Relaxed structures from a DFT study of V on Si's site near the interface of SiO2 on the polar faces of 4H-SiC

They can include metastable forms and reference structures, such as a clean host or a free molecule. Learned potentials proposed many of the starting structures, and made any amorphous part.

A periodic cell (C91H8O63Si119V, charge +1), relaxed in HSE06:
282
Lattice="11.0972 0 0 -0.4268 11.089 0 -0.8096 0.6209 25.9901" pbc="T T T"
C 4.063 4.629 0.515
C 3.17 7.621 0.634
C 7.966 1.051 0.742
C 4.933 1.63 0.661
C 0.979 5.287 0.725
C 6.129 6.856 0.71
C 8.27 9.066 0.709
C 10.853 0.105 0.781
C 1.889 2.375 0.774
C 10.022 3.036 0.797
C 7.031 3.878 0.787
C 9.229 6.011 0.757
C 0.188 8.287 0.814
C 5.303 9.821 0.791
C 2.319 10.558 0.773
Si 2.76 5.848 1.187
Si 3.628 2.889 1.252
Si 5.732 5.101 1.319
V 7.874 7.309 1.338
Si 7.016 10.35 1.297
Si 1.465 0.658 1.4
Si 6.589 2.167 1.368
Si 0.612 3.57 1.401
Si 8.737 4.277 1.403
Si 4.86 8.103 1.356
Si 1.902 8.821 1.359
Si 10.005 9.501 1.409
Si 4.029 11.046 1.379
Si 9.636 1.355 1.515
Si -0.196 6.585 1.451
C 2.754 5.84 3.131
C 6.595 2.149 3.248
C 3.621 2.895 3.172
C 5.725 5.105 3.205
C 7.879 7.323 3.242
C 4.874 8.073 3.227
C 1.906 8.803 3.241
C 7.034 10.318 3.203
C 1.471 0.666 3.272
C 9.605 1.384 3.343
C 0.621 3.606 3.272
C 8.739 4.351 3.264
C -0.217 6.567 3.293
C 10.005 9.522 3.275
C 4.035 11.035 3.253
Si 2.344 4.122 3.835
Si 4.446 6.339 3.838
Si 6.574 8.591 3.846
Si 6.166 0.433 3.881
Si 3.186 1.178 3.873
Si 0.214 1.893 3.936
Si 8.299 2.625 3.904
Si 5.306 3.379 3.861
Si 10.45 4.837 3.904
Si 7.432 5.566 3.862
Si 1.506 7.07 3.865
Si 9.61 7.809 3.905
Si 3.603 9.31 3.884
Si 0.627 10.029 3.899
Si 8.728 10.752 3.917
C 2.346 4.124 5.738
C 7.444 5.596 5.743
C 4.455 6.342 5.732
C 6.592 8.565 5.735
C 6.171 0.416 5.762
C 3.186 1.171 5.767
C 0.203 1.895 5.802
C 8.298 2.63 5.775
C 5.314 3.378 5.75
C 10.445 4.847 5.773
C 1.496 7.071 5.751
C 9.587 7.805 5.774
C 3.608 9.303 5.768
C 0.624 10.028 5.783
C 8.725 10.753 5.787
Si 1.484 0.668 6.417
Si 9.581 1.395 6.398
Si 6.587 2.136 6.391
Si 3.614 2.891 6.4
Si 0.644 3.626 6.391
Si 8.732 4.358 6.381
Si 5.728 5.109 6.37
Si 2.764 5.841 6.394
Si -0.211 6.574 6.381
Si 7.866 7.327 6.369
Si 4.884 8.065 6.381
Si 1.909 8.796 6.403
Si 10.014 9.533 6.412
Si 7.017 10.279 6.408
Si 4.037 11.026 6.405
C 8.732 4.358 8.25
C 5.729 5.112 8.244
C -0.209 6.582 8.248
C 7.863 7.333 8.236
C 1.482 0.67 8.297
C 9.578 1.39 8.261
C 6.583 2.126 8.264
C 3.616 2.885 8.29
C 0.647 3.628 8.261
C 2.762 5.842 8.283
C 4.889 8.064 8.267
C 1.91 8.796 8.284
C 10.013 9.534 8.286
C 7.016 10.279 8.29
C 4.037 11.021 8.292
Si 6.993 3.857 8.842
Si 9.165 6.115 8.83
Si 7.876 0.918 8.925
Si 1.912 2.401 8.934
Si 10.043 3.105 8.856
Si 4.036 4.608 8.926
Si 1.055 5.346 8.919
Si 6.166 6.831 8.896
Si 3.191 7.565 8.925
Si 0.201 8.3 8.91
Si 8.298 9.046 8.911
Si 5.31 9.784 8.931
Si 2.334 10.523 8.925
Si -0.662 11.267 8.917
Si 4.884 1.652 8.95
C 10.055 3.093 10.71
C 6.985 3.848 10.687
C 9.164 6.121 10.672
C 7.88 0.922 10.827
C 1.91 2.41 10.832
C 4.04 4.609 10.825
C 1.054 5.342 10.821
C 6.168 6.83 10.785
C 3.196 7.567 10.823
C 0.196 8.294 10.792
C 8.297 9.044 10.798
C 5.311 9.784 10.828
C 2.329 10.524 10.806
C -0.667 11.274 10.801
C 4.881 1.65 10.871
Si 8.734 4.354 11.096
Si 1.474 0.675 11.413
Si 5.774 5.092 11.393
Si -0.256 6.56 11.402
Si 7.884 7.298 11.393
Si 1.899 8.799 11.424
Si 10.015 9.542 11.4
Si 7.022 10.279 11.445
Si 9.588 1.426 11.46
Si 6.607 2.164 11.457
Si 3.602 2.901 11.507
Si 0.605 3.621 11.463
Si 2.767 5.843 11.459
Si 4.903 8.06 11.47
Si 4.024 10.998 11.487
C 8.741 4.337 12.817
C 1.477 0.677 13.266
C 5.82 5.08 13.269
C -0.284 6.53 13.297
C 7.902 7.267 13.283
C 1.879 8.795 13.294
C 10.018 9.556 13.264
C 7.021 10.279 13.329
C 9.584 1.452 13.43
C 6.622 2.177 13.383
C 0.565 3.625 13.41
C 2.786 5.858 13.359
C 4.921 8.054 13.406
C 4.021 10.979 13.405
C 3.583 2.921 13.463
Si 10.195 4.791 13.847
Si 7.64 5.435 13.794
Si 9.598 7.812 13.847
Si 8.357 2.88 13.876
Si 4.557 6.296 13.924
Si 1.422 7.07 13.897
Si 0.619 10.045 13.885
Si 8.731 10.773 13.931
Si 6.171 0.428 13.968
Si 3.162 1.146 13.964
Si 0.226 1.872 13.994
Si 5.35 3.414 13.963
Si 2.247 4.196 14.044
Si 6.666 8.525 13.963
Si 3.556 9.213 14.037
C 8.721 4.405 15.133
H 1.259 7.141 15.343
O 9.541 7.942 15.476
O 0.671 10.213 15.527
O 6.066 0.443 15.583
O 2.952 1.027 15.592
O 5.514 3.629 15.591
O 4.794 6.16 15.55
O 6.995 8.56 15.59
O 8.738 10.511 15.559
O 0.426 1.656 15.652
O 1.99 4.484 15.658
O 3.325 8.935 15.651
Si 8.49 9.001 16.126
Si 1.528 0.543 16.216
H 8.704 4.446 16.218
Si 5.183 4.912 16.519
Si 6.218 0.749 17.146
H 10.399 1.764 17.095
Si 2.397 5.134 17.093
O 2.439 6.748 17.088
Si 3.071 8.243 17.111
O 7.449 1.773 17.328
O 3.876 4.568 17.402
O 4.886 1.465 17.742
O 6.266 5.275 17.655
O 8.751 8.946 17.693
O 4.525 8.189 17.799
O 1.219 11.494 17.816
O 6.06 10.407 17.867
O 10.018 1.55 17.955
O 2.071 9.095 18.059
O 1.506 4.589 18.329
Si 8.606 2.159 18.385
O 8.711 3.78 18.513
Si 5.571 9.069 18.639
O 8.944 6.481 18.713
Si 8.384 7.987 18.934
Si 1.472 10.319 18.929
O 6.775 8.073 19.044
Si 4.549 2.219 19.138
Si 5.87 5.039 19.248
O 2.986 2.599 19.274
O 5.472 3.488 19.421
Si 8.686 5.074 19.484
Si 1.885 3.706 19.645
H 4.822 5.939 19.721
O 0.064 10.023 19.655
O 8.175 1.464 19.785
O 4.862 9.555 19.994
O 7.213 5.229 20.134
O 0.53 3.01 20.193
O 2.505 10.658 20.152
O 4.957 1.164 20.284
O 9.042 8.595 20.266
O 9.776 4.852 20.651
Si 4.051 10.766 20.656
Si 10.087 9.691 20.809
O 2.443 4.645 20.877
Si 8.678 1.166 21.279
Si -0.516 3.6 21.287
O 9.245 10.975 21.324
O 9.546 2.459 21.745
O 1.085 6.702 21.758
O -0.237 9.014 22.069
O 7.354 0.938 22.216
Si 1.663 5.24 22.166
O 4.505 10.687 22.215
O 0.41 4.229 22.488
Si 0.217 7.639 22.745
Si 5.617 11.527 23.046
O 10.003 6.778 23.209
O 2.538 5.487 23.513
O 5.231 1.551 23.864
O 1.157 7.924 24.044
O 8.855 4.441 24.12
O 4.138 3.695 24.25
O 9.763 2.013 24.34
O 5.078 5.99 24.334
O 3.948 8.2 24.284
O 6.708 8.215 24.343
O 6.153 10.619 24.271
O 2.624 1.589 24.389
O 2.396 10.123 24.358
O 8.717 10.359 24.371
O 0.005 11.23 24.358
Si 9.643 5.841 24.456
Si 3.678 5.164 24.613
Si 4.083 2.197 24.764
Si 5.313 7.511 24.818
Si 2.444 8.568 24.771
Si 7.309 9.678 24.827
Si 1.505 11.324 24.92
Si 9.641 11.616 24.909
Si 8.805 3.104 25.063
O -0.066 5.652 25.308
O 7.45 2.133 25.359
O 8.606 6.729 25.36
H 0.999 3.004 25.67
H 6.246 4.483 25.684
H -0.64 8.867 25.71
H 4.463 10.455 25.689

A periodic cell (C91H8O63Si119V, net moment 1 μB), relaxed in HSE06:
282
Lattice="11.0972 0 0 -0.4268 11.089 0 -0.8096 0.6209 25.9901" pbc="T T T"
C 4.05 4.61 0.512
C 3.161 7.624 0.634
C 4.934 1.627 0.664
C 0.984 5.289 0.725
C 6.064 6.819 0.703
C 8.301 9.124 0.716
C 10.868 0.116 0.784
C 7.963 1.056 0.751
C 1.889 2.374 0.779
C 10.022 3.032 0.798
C 7.026 3.882 0.791
C 9.233 6 0.753
C 0.181 8.29 0.818
C 5.308 9.815 0.797
C 2.32 10.558 0.776
Si 3.624 2.887 1.248
Si 2.758 5.845 1.18
Si 5.716 5.104 1.314
V 7.86 7.31 1.288
Si 7.029 10.346 1.3
Si 1.466 0.661 1.4
Si 6.593 2.174 1.369
Si 0.61 3.573 1.398
Si 8.741 4.295 1.39
Si -0.217 6.578 1.438
Si 4.863 8.087 1.352
Si 1.893 8.817 1.356
Si 9.998 9.514 1.405
Si 4.035 11.04 1.378
Si 9.638 1.356 1.514
C 2.753 5.842 3.131
C 3.621 2.896 3.174
C 5.724 5.107 3.209
C 4.872 8.075 3.231
C 1.904 8.805 3.242
C 7.03 10.321 3.211
C 1.471 0.668 3.276
C 9.603 1.387 3.346
C 6.592 2.152 3.251
C 0.619 3.608 3.272
C 8.737 4.358 3.261
C -0.221 6.569 3.29
C 7.873 7.338 3.278
C 10.004 9.525 3.279
C 4.035 11.036 3.255
Si 2.342 4.125 3.828
Si 4.448 6.342 3.832
Si 6.587 8.578 3.847
Si 6.169 0.432 3.877
Si 3.185 1.179 3.869
Si 0.211 1.895 3.931
Si 8.298 2.634 3.896
Si 5.308 3.386 3.857
Si 10.445 4.844 3.894
Si 7.439 5.598 3.853
Si 1.497 7.07 3.855
Si 9.584 7.804 3.897
Si 3.604 9.307 3.877
Si 0.621 10.027 3.895
Si 8.725 10.751 3.913
C 2.344 4.126 5.738
C 7.441 5.596 5.748
C 4.453 6.345 5.734
C 1.494 7.073 5.75
C 6.584 8.572 5.748
C 6.168 0.42 5.765
C 3.184 1.174 5.768
C 0.201 1.898 5.802
C 8.296 2.634 5.775
C 5.311 3.381 5.753
C 10.442 4.851 5.772
C 9.59 7.81 5.78
C 3.605 9.306 5.768
C 0.623 10.031 5.785
C 8.723 10.755 5.79
Si 1.482 0.67 6.41
Si 9.578 1.397 6.391
Si 6.585 2.14 6.384
Si 3.612 2.894 6.393
Si 0.64 3.63 6.383
Si 8.727 4.363 6.375
Si 5.729 5.113 6.363
Si 2.763 5.845 6.386
Si -0.215 6.579 6.375
Si 7.863 7.331 6.36
Si 4.883 8.07 6.378
Si 1.907 8.798 6.395
Si 10.012 9.533 6.406
Si 7.013 10.28 6.405
Si 4.036 11.028 6.398
C 5.726 5.115 8.245
C -0.211 6.583 8.249
C 7.862 7.336 8.237
C 1.479 0.673 8.297
C 9.576 1.394 8.261
C 6.581 2.129 8.264
C 3.613 2.888 8.289
C 0.645 3.631 8.26
C 8.731 4.36 8.251
C 2.759 5.844 8.282
C 4.885 8.067 8.27
C 1.907 8.798 8.283
C 10.011 9.538 8.287
C 7.014 10.284 8.293
C 4.034 11.024 8.292
Si 6.991 3.861 8.837
Si 9.162 6.119 8.825
Si 7.874 0.921 8.92
Si 4.882 1.655 8.943
Si 1.91 2.404 8.927
Si 10.04 3.108 8.85
Si 4.034 4.611 8.919
Si 1.053 5.348 8.913
Si 6.164 6.834 8.89
Si 3.188 7.568 8.919
Si 0.198 8.303 8.904
Si 8.296 9.048 8.905
Si 5.308 9.786 8.926
Si 2.331 10.525 8.919
Si -0.664 11.269 8.911
C 10.053 3.095 10.709
C 6.982 3.85 10.685
C 9.162 6.123 10.671
C 7.878 0.925 10.827
C 1.907 2.412 10.831
C 4.038 4.611 10.824
C 1.052 5.344 10.82
C 6.165 6.833 10.785
C 3.192 7.569 10.822
C 0.193 8.297 10.791
C 8.295 9.047 10.797
C 5.308 9.786 10.827
C 2.327 10.526 10.805
C -0.669 11.277 10.8
C 4.879 1.653 10.869
Si 8.732 4.357 11.091
Si 1.471 0.678 11.408
Si 5.771 5.095 11.388
Si -0.258 6.562 11.396
Si 7.882 7.301 11.387
Si 1.896 8.801 11.419
Si 10.013 9.544 11.395
Si 7.02 10.282 11.44
Si 9.586 1.428 11.454
Si 6.605 2.167 11.451
Si 3.6 2.904 11.501
Si 0.603 3.623 11.457
Si 2.764 5.845 11.454
Si 4.901 8.062 11.464
Si 4.021 11 11.481
C 8.739 4.339 12.813
C 1.475 0.679 13.263
C 5.817 5.082 13.266
C -0.286 6.532 13.295
C 7.9 7.269 13.28
C 1.877 8.797 13.291
C 10.015 9.558 13.262
C 7.02 10.28 13.326
C 9.582 1.454 13.429
C 6.62 2.179 13.381
C 0.562 3.627 13.408
C 2.784 5.86 13.357
C 4.918 8.056 13.404
C 4.019 10.981 13.402
C 3.581 2.923 13.461
Si 10.193 4.793 13.842
Si 7.638 5.437 13.789
Si 9.595 7.814 13.843
Si 8.355 2.882 13.872
Si 4.555 6.299 13.919
Si 1.42 7.072 13.892
Si 0.617 10.046 13.881
Si 8.729 10.775 13.927
Si 6.169 0.43 13.963
Si 3.16 1.148 13.96
Si 0.223 1.874 13.99
Si 5.348 3.416 13.958
Si 2.245 4.197 14.039
Si 6.664 8.527 13.957
Si 3.554 9.215 14.031
C 8.719 4.407 15.13
H 1.259 7.143 15.339
O 4.792 6.163 15.547
O 9.539 7.943 15.473
O 0.668 10.214 15.524
O 6.066 0.44 15.578
O 2.949 1.028 15.589
O 0.425 1.658 15.65
O 5.511 3.631 15.588
O 6.992 8.561 15.587
O 3.323 8.939 15.648
O 8.735 10.511 15.557
O 1.989 4.485 15.655
Si 8.487 9.002 16.121
Si 1.525 0.543 16.213
H 8.702 4.448 16.215
Si 5.181 4.915 16.514
Si 6.217 0.748 17.141
H 10.396 1.766 17.081
Si 2.395 5.136 17.089
O 2.436 6.75 17.084
Si 3.069 8.245 17.107
O 7.449 1.77 17.323
O 3.874 4.573 17.399
O 4.884 1.467 17.73
O 6.264 5.277 17.651
O 8.746 8.944 17.688
O 4.524 8.187 17.792
O 1.216 11.492 17.813
O 10.017 1.551 17.942
O 6.056 10.407 17.863
O 2.071 9.095 18.057
O 1.503 4.591 18.323
Si 8.606 2.155 18.381
O 8.706 3.777 18.505
Si 5.566 9.069 18.636
O 8.937 6.478 18.705
Si 8.38 7.985 18.93
Si 1.468 10.318 18.928
O 6.77 8.072 19.039
Si 4.545 2.218 19.128
Si 5.868 5.038 19.244
O 2.983 2.599 19.257
O 5.469 3.486 19.409
Si 8.685 5.071 19.48
Si 1.883 3.706 19.639
O 0.059 10.018 19.648
H 4.822 5.938 19.717
O 8.178 1.457 19.777
O 4.851 9.553 19.986
O 7.211 5.225 20.128
O 2.501 10.66 20.15
O 0.527 3.007 20.179
O 4.954 1.161 20.268
O 9.039 8.591 20.259
O 9.779 4.848 20.639
Si 4.048 10.767 20.657
Si 10.087 9.683 20.81
O 2.447 4.64 20.867
Si 8.676 1.161 21.277
Si -0.514 3.597 21.282
O 9.245 10.97 21.312
O 9.548 2.455 21.731
O 1.098 6.698 21.746
O -0.235 8.999 22.057
O 7.347 0.94 22.2
Si 1.671 5.236 22.164
O 4.506 10.691 22.208
O 0.418 4.221 22.473
Si 0.224 7.625 22.744
Si 5.62 11.525 23.052
O 10.021 6.747 23.189
O 2.538 5.473 23.509
O 5.229 1.552 23.857
O 1.158 7.921 24.037
O 8.872 4.426 24.109
O 4.138 3.69 24.244
O 9.759 2.006 24.333
O 5.065 5.992 24.315
O 3.935 8.198 24.261
O 6.162 10.618 24.26
O 2.628 1.585 24.388
O 6.692 8.225 24.403
O 2.388 10.122 24.355
O 8.72 10.364 24.355
O 0.007 11.235 24.356
Si 9.653 5.83 24.456
Si 3.679 5.158 24.618
Si 4.086 2.196 24.77
Si 5.287 7.507 24.845
Si 2.442 8.567 24.774
Si 7.317 9.693 24.863
Si 1.504 11.324 24.927
Si 9.641 11.613 24.914
Si 8.808 3.099 25.067
O -0.052 5.636 25.303
O 8.624 6.723 25.334
O 7.452 2.131 25.361
H 0.998 3.002 25.675
H 6.24 4.489 25.687
H -0.65 8.873 25.714
H 4.472 10.449 25.695

A periodic cell (C91H8O63Si119V, charge -1, net moment 2 μB), relaxed in HSE06:
282
Lattice="11.0972 0 0 -0.4268 11.089 0 -0.8096 0.6209 25.9901" pbc="T T T"
C 4.056 4.611 0.518
C 3.145 7.639 0.637
C 4.937 1.638 0.671
C 1.012 5.292 0.74
C 6.006 6.837 0.684
C 8.295 9.183 0.686
C 10.872 0.117 0.788
C 7.956 1.076 0.767
C 1.893 2.377 0.789
C 10.031 3.022 0.811
C 7.033 3.906 0.803
C 9.29 5.962 0.789
C 0.169 8.292 0.832
C 5.305 9.827 0.807
C 2.319 10.566 0.785
Si 2.771 5.853 1.18
Si 3.627 2.897 1.251
Si 5.722 5.139 1.31
V 7.877 7.295 1.268
Si 7.037 10.352 1.299
Si 1.463 0.666 1.403
Si 6.597 2.197 1.374
Si 0.615 3.579 1.404
Si 8.758 4.303 1.401
Si -0.204 6.568 1.448
Si 4.859 8.089 1.35
Si 1.88 8.822 1.358
Si 9.969 9.514 1.399
Si 4.037 11.047 1.382
Si 9.64 1.353 1.518
C 2.757 5.847 3.139
C 3.623 2.901 3.181
C 5.728 5.114 3.217
C 4.874 8.08 3.239
C 1.903 8.81 3.25
C 7.031 10.321 3.221
C 1.471 0.671 3.283
C 6.593 2.157 3.261
C 0.622 3.612 3.283
C 8.739 4.356 3.28
C -0.217 6.572 3.307
C 7.879 7.324 3.341
C 9.999 9.526 3.285
C 4.035 11.041 3.263
C 9.604 1.387 3.355
Si 2.345 4.131 3.83
Si 4.455 6.348 3.833
Si 6.604 8.564 3.847
Si 6.173 0.432 3.877
Si 3.186 1.183 3.869
Si 0.211 1.898 3.933
Si 8.301 2.638 3.9
Si 5.312 3.396 3.857
Si 10.444 4.849 3.9
Si 7.445 5.612 3.868
Si 1.497 7.074 3.858
Si 9.569 7.801 3.905
Si 3.607 9.309 3.877
Si 0.614 10.027 3.893
Si 8.723 10.748 3.915
C 2.345 4.13 5.746
C 4.456 6.348 5.744
C 6.168 0.423 5.772
C 3.184 1.178 5.775
C 0.202 1.9 5.81
C 8.298 2.632 5.786
C 5.311 3.384 5.761
C 10.443 4.852 5.785
C 7.441 5.586 5.773
C 1.498 7.076 5.76
C 9.599 7.813 5.799
C 6.582 8.576 5.762
C 3.605 9.31 5.776
C 0.623 10.034 5.791
C 8.724 10.755 5.8
Si 1.482 0.672 6.41
Si 9.578 1.396 6.393
Si 6.585 2.142 6.385
Si 3.613 2.897 6.394
Si 0.641 3.634 6.386
Si 8.727 4.362 6.382
Si 5.732 5.114 6.37
Si 2.767 5.849 6.388
Si -0.212 6.583 6.38
Si 7.865 7.33 6.357
Si 4.886 8.073 6.38
Si 1.908 8.802 6.396
Si 10.013 9.533 6.41
Si 7.012 10.28 6.406
Si 4.036 11.03 6.398
C 7.862 7.337 8.245
C 1.48 0.675 8.304
C 9.578 1.396 8.269
C 6.581 2.132 8.272
C 3.614 2.89 8.297
C 0.647 3.632 8.268
C 8.734 4.36 8.265
C 5.725 5.117 8.258
C 2.76 5.846 8.291
C -0.209 6.584 8.26
C 4.884 8.069 8.28
C 1.907 8.801 8.291
C 10.012 9.542 8.298
C 7.014 10.287 8.302
C 4.034 11.026 8.299
Si 6.992 3.864 8.841
Si 9.163 6.121 8.828
Si 7.875 0.924 8.922
Si 4.883 1.657 8.945
Si 1.911 2.406 8.929
Si 10.042 3.11 8.855
Si 4.034 4.614 8.924
Si 1.054 5.35 8.917
Si 6.165 6.837 8.892
Si 3.189 7.57 8.922
Si 0.198 8.305 8.907
Si 8.296 9.05 8.907
Si 5.308 9.789 8.927
Si 2.332 10.527 8.921
Si -0.664 11.271 8.915
C 10.054 3.098 10.718
C 6.982 3.853 10.694
C 9.162 6.126 10.68
C 7.878 0.929 10.834
C 1.908 2.414 10.838
C 4.037 4.614 10.832
C 1.052 5.346 10.828
C 6.165 6.835 10.792
C 3.192 7.572 10.83
C 0.193 8.299 10.799
C 8.294 9.05 10.804
C 5.308 9.789 10.834
C 2.327 10.529 10.811
C -0.669 11.279 10.808
C 4.879 1.655 10.876
Si 8.732 4.359 11.094
Si 1.471 0.68 11.411
Si 5.771 5.098 11.391
Si -0.258 6.565 11.399
Si 7.882 7.304 11.39
Si 1.896 8.803 11.421
Si 10.012 9.547 11.397
Si 7.02 10.285 11.442
Si 9.587 1.431 11.457
Si 6.605 2.17 11.454
Si 3.6 2.906 11.504
Si 0.604 3.626 11.46
Si 2.764 5.848 11.457
Si 4.9 8.065 11.466
Si 4.021 11.003 11.483
C 8.738 4.342 12.818
C 1.474 0.682 13.269
C 5.817 5.086 13.273
C -0.287 6.535 13.302
C 7.9 7.272 13.287
C 1.876 8.8 13.296
C 10.014 9.561 13.268
C 7.019 10.284 13.331
C 9.581 1.457 13.435
C 6.62 2.182 13.388
C 0.562 3.63 13.414
C 2.783 5.863 13.363
C 4.917 8.06 13.41
C 4.018 10.984 13.407
C 3.581 2.926 13.468
Si 10.192 4.796 13.846
Si 7.637 5.44 13.793
Si 9.594 7.817 13.847
Si 8.355 2.885 13.876
Si 4.554 6.303 13.922
Si 1.419 7.075 13.896
Si 0.615 10.049 13.884
Si 8.728 10.778 13.93
Si 6.169 0.433 13.965
Si 3.159 1.151 13.964
Si 0.223 1.877 13.993
Si 5.347 3.42 13.963
Si 2.244 4.201 14.043
Si 6.662 8.53 13.96
Si 3.553 9.22 14.034
C 8.719 4.411 15.135
H 1.258 7.148 15.343
O 9.537 7.946 15.478
O 0.664 10.216 15.529
O 6.065 0.44 15.582
O 2.947 1.029 15.595
O 5.509 3.636 15.594
O 4.79 6.168 15.552
O 6.989 8.564 15.592
O 8.733 10.515 15.561
O 0.424 1.662 15.654
O 1.987 4.489 15.66
O 3.319 8.946 15.652
Si 8.484 9.005 16.124
Si 1.522 0.546 16.216
H 8.701 4.451 16.219
Si 5.179 4.921 16.518
Si 6.213 0.758 17.142
H 10.394 1.779 17.072
Si 2.392 5.142 17.093
O 2.434 6.756 17.087
Si 3.064 8.252 17.109
O 7.448 1.777 17.321
O 3.872 4.58 17.403
O 4.881 1.486 17.72
O 6.261 5.285 17.655
O 8.74 8.949 17.692
O 4.521 8.194 17.792
O 1.21 11.494 17.816
O 10.017 1.565 17.934
O 6.046 10.418 17.871
O 2.066 9.1 18.06
O 1.499 4.601 18.326
Si 8.605 2.164 18.38
O 8.701 3.787 18.503
Si 5.558 9.078 18.642
O 8.929 6.485 18.706
Si 8.373 7.992 18.935
Si 1.458 10.321 18.934
O 6.762 8.081 19.04
Si 4.538 2.227 19.123
Si 5.865 5.044 19.249
O 2.977 2.611 19.254
O 5.464 3.493 19.41
Si 8.684 5.077 19.483
Si 1.879 3.717 19.647
O 0.049 10.017 19.647
H 4.819 5.945 19.721
O 8.18 1.464 19.771
O 4.835 9.556 19.988
O 7.209 5.23 20.131
O 4.948 1.161 20.25
O 0.522 3.014 20.177
O 2.49 10.668 20.151
O 9.029 8.597 20.262
O 9.78 4.854 20.636
Si 4.037 10.775 20.661
Si 10.08 9.686 20.819
O 2.443 4.65 20.87
Si 8.669 1.169 21.279
Si -0.515 3.603 21.288
O 9.239 10.978 21.303
O 9.543 2.463 21.724
O 1.091 6.702 21.75
O -0.241 8.997 22.056
O 7.33 0.958 22.179
Si 1.671 5.245 22.176
O 4.493 10.711 22.205
O 0.421 4.221 22.472
Si 0.216 7.625 22.757
Si 5.613 11.542 23.054
O 10.019 6.743 23.195
O 2.534 5.478 23.515
O 5.222 1.574 23.845
O 1.15 7.933 24.039
O 8.886 4.425 24.117
O 4.13 3.7 24.243
O 3.914 8.2 24.234
O 6.161 10.635 24.241
O 9.751 2.006 24.332
O 5.061 6.005 24.297
O 8.722 10.374 24.317
O 2.63 1.592 24.396
O 6.672 8.249 24.403
O 2.379 10.132 24.356
O 0.007 11.25 24.357
Si 9.645 5.84 24.48
Si 3.685 5.171 24.627
Si 4.085 2.209 24.779
Si 2.439 8.577 24.78
Si 5.269 7.522 24.855
Si 7.316 9.715 24.87
Si 1.5 11.332 24.938
Si 9.634 11.611 24.915
Si 8.813 3.103 25.082
O -0.052 5.651 25.315
O 8.605 6.72 25.343
O 7.449 2.145 25.37
H 0.999 3.007 25.686
H 6.253 4.513 25.699
H -0.663 8.867 25.727
H 4.473 10.458 25.704
